We ran AM05 on YPt2Sb2 [I4/mmm] and found that its DOS near EF (about ±0.2 eV) is 0.349 states/eV per atom.
We ran PBE on CsCl-type RuTi and found that its DOS near EF (about ±0.2 eV) is 0.256 states/eV per atom and its average Fermi velocity is 7.063 10⁵ m/s.
We ran optB88-vdW on PbSiAs₂ [No. 156] and found that its DOS near EF (about ±0.2 eV) is 0.089 states/eV per atom.
When CuCoSbP [No. 156] ((112̄0) biaxial strain, ε = +2%) is calculated with RPBE, the DOS near EF (about ±0.2 eV) is 0.560 states/eV per atom, the average Fermi velocity is 4.766 10⁵ m/s, the strain-induced change in total energy is 4.862 meV per atom and the mean in-plane normal stress in the tension-positive convention is 2.316 GPa.
We ran r2SCAN+D4 on InAg [No. 123] and found that its DOS near EF (about ±0.2 eV) is 0.324 states/eV per atom and its average Fermi velocity is 12.22 10⁵ m/s.
We ran r2SCAN on WTaC₂ [No. 156] (under uniaxial strain of -3.6% in the [11̄00] direction, other dimensions fixed) and found that its DOS near EF (about ±0.2 eV) is 0.542 states/eV per atom, its average Fermi velocity is 3.757 10⁵ m/s and its σ_uniaxial (tensile > 0) is -10.60 GPa.
When CuMnP [P4/nmm] (+2.4% uniaxial strain along [100]) is calculated with WC, the DOS near EF (about ±0.2 eV) is 0.258 states/eV per atom and the largest on-site spin moment is 3.117 Bohr magnetons.
When Mo₄Cr₂NbHf [No. 123] is calculated with rSCAN (remark: doubtful: the average over energy may be far from the value at the Fermi level itself, and can even change the other way), the DOS near EF (about ±0.2 eV) is 0.684 states/eV per atom.